First-principles data

Within MS-PBEl, ZrPdNiSi2 in I-4m2 is found to have an average volume per atom of 15 Å³/atom.

tetragonal As1 O8 V2 Y1 in I-4m2 was studied in HSE06, where its lowest optical-branch frequency at the BZ center (negative for an imaginary mode) equals -255.8 1/cm.